Simulation summary

zinc aluminum selenide (space group P-42c) / r2SCAN / formation energy per atom: -0.86 eV/atom
CoSnNbO6 (space group P21) / r²SCAN+U+rVV10 / volumetric mass density: 6.38 g/cc / energy relative to competing phases: 33 meV/atom